Simulation summary

[DFT (PBEsol)] YSc2InN4 in I4/mmm (remark: doubtful: two programs disagree under PBEsol): static dielectric constant κ = 131
[HSE06 hybrid DFT] WCuAl2 in I4/mmm (remark: without LO-TO splitting): highest optical phonon frequency at Γ = 381 cm^-1
[DFT-LDA] CdZn2S3 in Cc: computed band gap = 1.8 eV
[r2SCAN+D3(BJ)] Cu2SbNS8 in C2: hole conductivity effective mass (directional harmonic mean) = 1.694 m₀
[rMGGAC] GeSiO4 in Cmmm, strained +3% in shear between [001] and [100]: computed direct gap E_g,dir = 4.193 eV
[DFT (PBEsol)] Mo6As5P in P-62m (remark: without LO-TO splitting): highest optical phonon frequency at Γ = 375 cm^-1
[r2SCAN meta-GGA] VNiSi in C2/m: ρ_calc = 6.285 g/cm3, mean distance to the closest neighbouring atom = 2.283 Å, a-axis length = 8.673 Å, unit cell dimension b = 3.560 Å, c-axis length = 5.872 Å, conventional unit cell angle β = 126.6 degrees
[DFT (PBEsol)] CsKAuAs in Ama2: hole conductivity effective mass (directional harmonic mean) = 1.646 m₀, Voigt–Reuss–Hill shear modulus = 6.81 GPa, Hill Young's modulus E_H = 18.30 GPa, Hill-averaged Poisson ratio = 0.344, polycrystalline longitudinal sound velocity = 2.241 km/s
[DFT-LDA] PtGaGe in F-43m: elastic tensor component C44 = 30.76 GPa, Hill-averaged Poisson ratio = 0.413, polycrystalline longitudinal sound velocity = 4.037 km/s, transverse sound velocity v_t of the polycrystalline aggregate = 1.552 km/s, θ_D from elastic constants = 203.1 K
[r2SCAN+D3(BJ)] KRbRuS2Cl4 in I-4m2: heat of formation = -1.1 eV per atom
[PET-OMat-S+D3(BJ) (machine-learned potential)] Sn2PtS3Se3 in P3m1, +1.2% uniaxial strain along [0001]: average volume per atom = 22 Å3/atom
[M05-2X] Be3ZnSe4 in P-43m, +1.5% (110) biaxial strain, out-of-plane dimension fixed: computed band gap = 5.7 eV
[r2SCAN meta-GGA] K2SnCl6 in P-3m1: heat of formation = -1.7 eV per atom [lab value: K2SnCl6 (Fm-3m): formation enthalpy -1518 kJ/mol, or -1.748 eV/atom (single crystal, 298 K)]
[HISS] NbSe2Br2 in C2/m: computed direct gap E_g,dir = 2.267 eV
[r2SCAN+D3(BJ)-ATM] RbCdInI6 in P312: computed direct gap E_g,dir = 2.197 eV
[PET-MAD-S 1.6 (machine-learned potential)] BaSrAg2P2 in P-3m1 (remark: without LO-TO splitting): highest optical phonon frequency at Γ = 222 cm^-1